First-principles data

According to r2SCAN, an O atom (bonded to 1 In, 1 Ga and 2 Zn; 2.73 Å from the defect) at interstitial H (charge +1; as a hydroxyl; nearest metals Ga at 2.4 Å, Ga at 2.4 Å, In at 2.9 Å, In at 3.1 Å and Ga at 3.1 Å) in a-In–Ga–Zn–O with cation ratio In:Ga:Zn = 2:2:1 (remark: not checked against measurements; a learned potential made the glass; without the cell's charged background, about 0.2 eV higher per unit of positive charge; with the core hole its sign may differ) has an initial-state oxygen 1s core-electron binding energy minus its mean value in the film without defects of -0.02 eV and an initial-state contribution to the O 1s binding energy shift, referenced to the same atom with no defect present of 0.22 eV. According to r2SCAN, an O atom (neighbours Ga at 1.81 Å (which has 4 O), Zn at 1.91 Å (4 O), Zn at 1.93 Å (4 O); 3.76 Å from the defect) at an O vacancy (charge 0; the missing O was bonded to 2 Ga and 1 Zn; nearest metals Ga at 1.6 Å, Ga at 1.6 Å, Zn at 2.9 Å, Zn at 3.4 Å and Zn at 3.4 Å) in amorphous Ga-Zn-O with Ga:Zn = 1:2 (remark: not checked against measurements; a learned potential made the glass; includes a lasting rearrangement of the glass; with the core hole its sign may differ) has an initial-state oxygen 1s core-electron binding energy minus its mean value in the film without defects of 0.04 eV and an initial-state contribution to the O 1s binding energy shift, referenced to the same atom with no defect present of -1.00 eV. At the r2SCAN level, an O atom (bonded to 3 In; 3.58 Å from the defect) at interstitial H (charge +1; as a hydroxyl; nearest metals Ga at 2.5 Å, In at 2.6 Å, In at 2.8 Å, Zn at 2.8 Å and Ga at 2.8 Å) in amorphous InGaZnO4 (remark: not checked against measurements; a learned potential made the glass; without the cell's charged background, about 0.2 eV higher per unit of positive charge; with the core hole its sign may differ) shows an initial-state oxygen 1s core-electron binding energy minus its mean value in the film without defects of 0.01 eV and an initial-state contribution to the O 1s binding energy shift, referenced to the same atom with no defect present of 0.11 eV. According to r2SCAN, an O atom (bonded to 1 Ga and 3 Zn; 3.29 Å from the defect) at an O vacancy holding two H (charge +2; as one H on metal and a hydroxyl; the missing O was bonded to 3 In; nearest metals In at 2.1 Å, In at 2.5 Å, Zn at 2.8 Å, In at 2.9 Å and Zn at 3.4 Å) in a-In–Ga–Zn–O with cation ratio In:Ga:Zn = 4:2:3 (remark: not checked against measurements; a learned potential made the glass; without the cell's charged background, about 0.2 eV higher per unit of positive charge; with the core hole its sign may differ) has an initial-state oxygen 1s core-electron binding energy minus its mean value in the film without defects of 0.13 eV and an initial-state contribution to the O 1s binding energy shift, referenced to the same atom with no defect present of 0.13 eV. According to r2SCAN, an O atom (bonded to 3 Ga; 2.80 Å from the defect) at interstitial H (charge +1; as a hydroxyl; nearest metals Ga at 2.3 Å, Ga at 2.6 Å, Ga at 2.7 Å, Ga at 2.8 Å and Ga at 2.9 Å) in amorphous Ga₂O₃ (remark: not checked against measurements; a learned potential made the glass; includes a lasting rearrangement of the glass; without the cell's charged background, about 0.2 eV higher per unit of positive charge; with the core hole its sign may differ) has an initial-state oxygen 1s core-electron binding energy minus its mean value in the film without defects of 0.01 eV and an initial-state contribution to the O 1s binding energy shift, referenced to the same atom with no defect present of 0.04 eV. According to r2SCAN, an O atom (bonded to 2 Ga and 1 Zn; 3.86 Å from the defect) at an O vacancy holding one H (charge -1; as H on metal; the missing O was bonded to 1 In and 2 Ga; nearest metals Ga at 1.5 Å, Ga at 1.7 Å, In at 2.7 Å, Zn at 3.1 Å and In at 3.5 Å) in a-In–Ga–Zn–O with cation ratio In:Ga:Zn = 1:3:2 (remark: not checked against measurements; a learned potential made the glass; metals trap two of the electrons, and in HSE06 such forms are almost never as stable as charge +1; without the cell's charged background, about 0.2 eV higher per unit of positive charge; with the core hole its sign may differ) has an initial-state oxygen 1s core-electron binding energy minus its mean value in the film without defects of -0.47 eV and an initial-state contribution to the O 1s binding energy shift, referenced to the same atom with no defect present of -0.23 eV. At the r2SCAN level, an O atom (bonded to 3 In; 3.49 Å from the defect) at an O vacancy holding two H (charge +2; as one H on metal and a hydroxyl; the missing O was bonded to 3 In; nearest metals In at 2.0 Å, In at 2.3 Å, In at 2.6 Å, In at 2.9 Å and In at 3.3 Å) in a-In–Ga–Zn–O with cation ratio In:Ga:Zn = 5:1:6 (remark: not checked against measurements; a learned potential made the glass; without the cell's charged background, about 0.2 eV higher per unit of positive charge; with the core hole its sign may differ) shows an initial-state oxygen 1s core-electron binding energy minus its mean value in the film without defects of -0.17 eV and an initial-state contribution to the O 1s binding energy shift, referenced to the same atom with no defect present of 0.07 eV. At the r2SCAN level, an O atom (bonded to 1 In, 1 Ga and 2 Zn; 3.07 Å from the defect) at interstitial H (charge +1; as a hydroxyl; nearest metals Ga at 2.4 Å, Zn at 2.6 Å, Zn at 2.8 Å, Ga at 2.8 Å and In at 3.0 Å) in a-In–Ga–Zn–O with cation ratio In:Ga:Zn = 1:1:2 (remark: not checked against measurements; a learned potential made the glass; without the cell's charged background, about 0.2 eV higher per unit of positive charge; with the core hole its sign may differ) shows an initial-state oxygen 1s core-electron binding energy minus its mean value in the film without defects of -0.19 eV and an initial-state contribution to the O 1s binding energy shift, referenced to the same atom with no defect present of 0.06 eV. At the r2SCAN level, an O atom (bonded to 2 In and 2 Zn; 3.07 Å from the defect) (the lower in shift of 2 such) at interstitial H (charge -1; as a hydroxyl; nearest metals Zn at 2.4 Å, In at 2.4 Å, In at 2.8 Å, Zn at 3.0 Å and In at 3.0 Å) in amorphous In-Zn-O with In:Zn = 1:2 (remark: not checked against measurements; a learned potential made the glass; it may ionize in a larger cell; metals trap two of the electrons, and in HSE06 such forms are almost never as stable as charge +1; without the cell's charged background, about 0.2 eV higher per unit of positive charge; with the core hole its sign may differ) shows an initial-state oxygen 1s core-electron binding energy minus its mean value in the film without defects of -0.05 eV and an initial-state contribution to the O 1s binding energy shift, referenced to the same atom with no defect present of -0.20 eV. According to r2SCAN, an O atom (neighbours In at 2.11 Å (which has 5 O), In at 2.16 Å (6 O), In at 2.23 Å (6 O), Zn at 2.26 Å (4 O), Zn at 2.34 Å (5 O); 2.33 Å from the defect) at interstitial H (charge -1; as H on metal; nearest metals Zn at 1.7 Å, Zn at 1.7 Å, In at 2.6 Å, Zn at 2.8 Å and Zn at 3.0 Å) in amorphous In-Zn oxide (In:Zn = 1:3) (remark: not checked against measurements; a learned potential made the glass; usually not the lowest form at this charge; includes a lasting rearrangement of the glass; without the cell's charged background, about 0.2 eV higher per unit of positive charge; with the core hole its sign may differ) has an initial-state oxygen 1s core-electron binding energy minus its mean value in the film without defects of -0.35 eV and an initial-state contribution to the O 1s binding energy shift, referenced to the same atom with no defect present of -0.31 eV. According to r2SCAN, an O atom (bonded to 3 Ga; 3.54 Å from the defect) at interstitial H (charge -1; as a hydroxyl; nearest metals Ga at 2.6 Å, Ga at 2.6 Å, Ga at 2.7 Å, Ga at 2.8 Å and Ga at 2.8 Å) in amorphous In-Ga-O with In:Ga = 1:5 (remark: not checked against measurements; a learned potential made the glass; metals trap two of the electrons, and in HSE06 such forms are almost never as stable as charge +1; includes a lasting rearrangement of the glass; without the cell's charged background, about 0.2 eV higher per unit of positive charge; with the core hole its sign may differ) has an initial-state oxygen 1s core-electron binding energy minus its mean value in the film without defects of 0.26 eV and an initial-state contribution to the O 1s binding energy shift, referenced to the same atom with no defect present of 0.00 eV. According to r2SCAN, an O atom (bonded to 1 In, 1 Ga and 1 Zn; 2.94 Å from the defect) at an O vacancy holding one H (charge +1; as H on metal; the missing O was bonded to 1 In and 2 Ga; nearest metals Zn at 2.0 Å, In at 2.3 Å, Ga at 2.7 Å, Ga at 3.1 Å and Ga at 3.4 Å) in a-In–Ga–Zn–O with cation ratio In:Ga:Zn = 1:4:1 (remark: not checked against measurements; a learned potential made the glass; includes a lasting rearrangement of the glass; without the cell's charged background, about 0.2 eV higher per unit of positive charge; with the core hole its sign may differ) has an initial-state oxygen 1s core-electron binding energy minus its mean value in the film without defects of -0.12 eV and an initial-state contribution to the O 1s binding energy shift, referenced to the same atom with no defect present of 0.20 eV. At the r2SCAN level, an O atom (neighbours Ga at 1.84 Å (which has 4 O), Ga at 1.90 Å (5 O), Zn at 1.96 Å (5 O)) in a-In–Ga–Zn–O with cation ratio In:Ga:Zn = 2:1:2 (defect-free, melt-quenched sample 3) (remark: not checked against measurements; a learned potential made the glass) shows an initial-state oxygen 1s core-electron binding energy minus its mean value in the film without defects of -0.35 eV. According to r2SCAN, an O atom (bonded to 1 In and 3 Zn; 3.20 Å from the defect) at an O vacancy (charge 0; the missing O was bonded to 3 In; nearest metals In at 1.8 Å, In at 1.9 Å, In at 2.3 Å, Zn at 3.1 Å and Zn at 3.2 Å) in amorphous In-Zn-O with In:Zn = 1:5 (remark: not checked against measurements; a learned potential made the glass; with the core hole its sign may differ) has an initial-state oxygen 1s core-electron binding energy minus its mean value in the film without defects of 0.18 eV and an initial-state contribution to the O 1s binding energy shift, referenced to the same atom with no defect present of -0.09 eV. According to r2SCAN, an O atom (bonded to 2 In and 1 Zn; 2.73 Å from the defect) at an O vacancy holding two H (charge +2; as one H on metal and a hydroxyl; the missing O was bonded to 2 In and 2 Zn; nearest metals In at 2.0 Å, Zn at 2.2 Å, In at 2.4 Å, Zn at 2.7 Å and Zn at 3.1 Å) in amorphous In-Ga-Zn oxide (In:Ga:Zn = 3:1:1) (remark: not checked against measurements; a learned potential made the glass; without the cell's charged background, about 0.2 eV higher per unit of positive charge; with the core hole its sign may differ) has an initial-state oxygen 1s core-electron binding energy minus its mean value in the film without defects of -0.33 eV and an initial-state contribution to the O 1s binding energy shift, referenced to the same atom with no defect present of 0.21 eV. At the r2SCAN level, an O atom (bonded to 3 In; 3.49 Å from the defect) at interstitial H (charge +1; as a hydroxyl; nearest metals Ga at 2.3 Å, Zn at 2.5 Å, In at 2.7 Å, Ga at 2.7 Å and Zn at 2.8 Å) in a-In–Ga–Zn–O with cation ratio In:Ga:Zn = 2:1:1 (remark: not checked against measurements; a learned potential made the glass; without the cell's charged background, about 0.2 eV higher per unit of positive charge; with the core hole its sign may differ) shows an initial-state oxygen 1s core-electron binding energy minus its mean value in the film without defects of -0.15 eV and an initial-state contribution to the O 1s binding energy shift, referenced to the same atom with no defect present of 0.26 eV. According to r2SCAN, an O atom (bonded to 2 Ga and 1 Zn; 3.32 Å from the defect) at an O vacancy (charge 0; the missing O was bonded to 1 In and 2 Zn; nearest metals Zn at 1.6 Å, Zn at 1.7 Å, In at 1.9 Å, Zn at 3.0 Å and Zn at 3.0 Å) in a-In–Ga–Zn–O with cation ratio In:Ga:Zn = 1:3:6 (remark: not checked against measurements; a learned potential made the glass; with the core hole its sign may differ) has an initial-state oxygen 1s core-electron binding energy minus its mean value in the film without defects of 0.19 eV and an initial-state contribution to the O 1s binding energy shift, referenced to the same atom with no defect present of 0.02 eV. At the r2SCAN level, an O atom (bonded to 2 In and 2 Zn; 3.01 Å from the defect) at an O vacancy holding two H (charge 0; as two H on metals; the missing O was bonded to 4 In and 1 Zn; nearest metals Zn at 1.7 Å, In at 2.4 Å, In at 2.6 Å, In at 2.7 Å and In at 2.7 Å) in amorphous In-Zn-O with In:Zn = 5:1 (remark: not checked against measurements; a learned potential made the glass; with the core hole its sign may differ) shows an initial-state oxygen 1s core-electron binding energy minus its mean value in the film without defects of -0.12 eV and an initial-state contribution to the O 1s binding energy shift, referenced to the same atom with no defect present of -0.05 eV.